Within harmonic transition-state theory on optB88-vdW//rev-vdW-DF2, the dissociation step *Mo(CO)₄ → *Mo(CO)₃ + *CO on the (321) facet of Mo (remark: the same calculation in rev-vdW-DF2 missed its lab check on barriers) is found to have a log10 of the forward rate constant in s⁻¹ at 200 °C of 6.4, a log10 of the forward rate constant in s⁻¹ at 300 °C of 7.4, a log10 of the forward rate constant in s⁻¹ at 400 °C of 8.1 and a base-10 logarithm of the per-site reverse rate constant in s⁻¹ at 300 °C and unit coverages of 3.5.

Within harmonic transition-state theory on rev-vdW-DF2, CH₂CCHC(ads) → CHCCHC(ads) + H(ads) on the Ru(101̄5) surface (remark: this method missed its lab check on barriers) is found to have a log10 of the forward rate constant in s⁻¹ at 200 °C of 5.8, a log10 of the forward rate constant in s⁻¹ at 300 °C of 7.1, a log10 of the forward rate constant in s⁻¹ at 400 °C of 8.1 and a base-10 logarithm of the per-site reverse rate constant in s⁻¹ at 300 °C and unit coverages of 5.6.